First-principles data

Calculations on Hg3ZnSe4 [I-42m] with HSE06 yield a calculated E_g of 0.3 eV.
With PBEsol, we obtain for CaFe2Ni3 [P6/mmm] a calculated E_g of 0.0 eV.